Calculated properties

Task: estimate the rVV10 result for xenon (Xe) (No. 229) (pressurized to 4 GPa).
Answer: enthalpy relative to the fcc phase 26.16 meV/atom